Zn2GaV3O8 (space group R-3); r2SCAN+U; in-plane (ab) hole effective mass 11 mₑ; c-axis hole mass m_h,c 13 mₑ